Simulation summary

When a neutral indium vacancy (next to 1 In and 3 Se) in InGaSe<sub>2</sub> (P-6m2, hexagonal) (48 atoms per supercell) is calculated with r2SCAN+D3(BJ), the calculated gap between filled and empty levels is 0.000 eV.